Calculated properties

intermetallic ScAl (Pm-3m), Cl at a vacancy of Al near Al on Sc's site by DFT-r2SCAN (remark: may depend on the cell's size) → distance from the Cl defect atom to the nearest Al site of the perfect lattice 1.22 Å